First-principles data

sodium lead tin chloride (Na2PbSnCl6) [#146]; HSE06+BSE; ground-state direct-exciton binding energy 0.777 eV; photon energy of the first optically allowed exciton resonance 3.473 eV; refractive index at 589 nm including excitonic effects 2.214
MgHf2O5 [Cmcm]; HSE06+BSE; ground-state direct-exciton binding energy 0.911 eV; photon energy of the first optically allowed exciton resonance 5.751 eV; refractive index at 589 nm including excitonic effects 1.917
SiO2 [#20], P = 2 GPa; HSE06+BSE; ground-state direct-exciton binding energy 1.244 eV; refractive index at 589 nm including excitonic effects 1.587; vs lab value: SiO2 (amorphous, vitreous silica) at ambient pressure: refractive index = 1.45; SiO2 (α-quartz, P3121) at ambient pressure: exciton binding energy = 0.6 eV (single crystal, approximate, absorption edge minus first exciton peak)
lanthanum niobium oxide (LaNbO4) [#14]; HSE06+BSE (remark: doubtful); ground-state direct-exciton binding energy 0.560 eV; refractive index at 589 nm including excitonic effects 2.350; vs lab value: LaNbO4 (fergusonite, C2/c): refractive index = 2.187 (single crystal, greatest principal value)
A-type Y2O3; G0W0+BSE; ground-state direct-exciton binding energy 0.703 eV; photon energy of the first optically allowed exciton resonance 5.916 eV; refractive index at 589 nm including excitonic effects 2.052; vs lab value: Y2O3 (Ia-3): refractive index = 1.92 (at 589 nm)
ZrGe2O6 [P-31m], +6.75% shear strain between [11-20] and [0001]; HSE06+BSE; ground-state direct-exciton binding energy 0.543 eV; photon energy of the first optically allowed exciton resonance 4.793 eV; refractive index at 589 nm including excitonic effects 2.144
lithium silver chloride (Li2AgCl3) [#71]; HSE06+BSE; ground-state direct-exciton binding energy 1.653 eV; photon energy of the first optically allowed exciton resonance 3.922 eV; refractive index at 589 nm including excitonic effects 1.920
double perovskite Ba2ZnWO6; HSE06+BSE; ground-state direct-exciton binding energy 0.925 eV; photon energy of the first optically allowed exciton resonance 4.110 eV; refractive index at 589 nm including excitonic effects 2.276